{"compound": "HfZr2C2N", "space_group": "P3m1", "method": "PET-OMAD-S (machine-learned potential)", "remark": "without LO-TO splitting", "highest phonon wavenumber at q = 0 (without LO–TO splitting) [cm⁻¹]": 643}
{"compound": "wurtzite carborundum", "system": "(10-10) biaxial strain, ε = -1%", "method": "GFN1-xTB (tight binding)", "energy relative to the unstrained structure [meV atom⁻¹]": 3.320, "direction-averaged in-plane stress σip (positive for tension) [GPa]": -4.746}
{"compound": "AgCu2Ge", "space_group": "Fm-3m", "method": "MS2", "heat of formation [eV/atom]": 0.1}
{"compound": "TaW", "space_group": "P4/nmm", "system": "superlattice, 4/4 stacking", "method": "r²SCAN", "cell volume per atom [Å3/atom]": 17}